According to PBEsol on r2SCAN+rVV10 geometries, a free-standing (011) film of 6 cation layers cut from polar orthorhombic (Pca21) ZrO2 (polar axis c, with 3 H2O taken up on each face and 1 × (H⁺ taken off on the positive face and H⁺ added on the negative face) per 38 Å² cell) (remark: not checked against measurements; the bare film is only metastable) has a H<sub>2</sub>O uptake energy per cell with respect to the clean slab (negative values favor uptake) of -9.000 eV. At the one-shot HSE06 on r2SCAN+rVV10 orbitals and geometries level, a freestanding HfO<sub>2</sub> membrane with (111) faces and 5 cation layers, derived from the polar oIII polymorph (Pca2_1) (polar axis c, with 1 × (O²⁻ added on the positive face and O²⁻ taken off on the negative face) per 45 Å² cell) (remark: not checked against measurements; includes the effect of the field from its faces' net charge) shows a ΔE per added surface charge pair vs. the bare slab (ΔE < 0 is favorable) of 0.366 eV. According to r2SCAN+rVV10, a freestanding Hf<sub>0.5</sub>Zr<sub>0.5</sub>O<sub>2</sub> membrane with (011) faces and 8 cation layers, derived from the polar oIII polymorph (Pca2_1) (polar axis c, Hf and Zr in alternate planes, 1×2 cell, with 1 × (OH⁻ added on the positive face and H⁺ added on the negative face) per 75 Å² cell) (remark: not checked against measurements; includes the effect of the field from its faces' net charge; the bare film is only metastable) has a reaction energy relative to the bare film per pair of charges added to the surfaces, with uptake of H<sub>2</sub>O (negative if favorable) of -3.319 eV.